crystal & space group & method & remark & ΔEf [eV atom⁻¹] \\
\hline
Ti3Co3GeSi2 & P-6 & r2SCAN & doubtful: it includes the strain energy of another functional's geometry & -0.69 \\